Calculated properties

When Ba4AcIr3O12 (#12) is calculated with r2SCAN shifted to the HSE06 gap, the refractive index at 589 nm (at 9° from a) is 1.28, the refractive index at 589 nm (along b) is 1.67 and the refractive index at 589 nm (nearly perpendicular to the ab plane) is 3.37.
We ran r2SCAN on Nb6InSi (#200) and found that its interband ε2 (3 eV) is 22 and its interband ε2 (5 eV) is 10.
We ran r2SCAN on La2RhN3 (#71) and found that its reflectance (450 nm) is 37 %, its reflectance (550 nm) is 33 %, its reflectance (633 nm) is 30 % and its reflectance (650 nm) is 30 %.
We ran r2SCAN on Ba2Pd5Sn3 (#72) and found that its field gradient Vzz (Ba) is -1.96 ×10²¹ V/m², its field gradient's asymmetry (Ba) is 0.31, its quadrupole coupling size (Ba) is 11.2 MHz and its highest NQR line (Ba) is 5.69 MHz.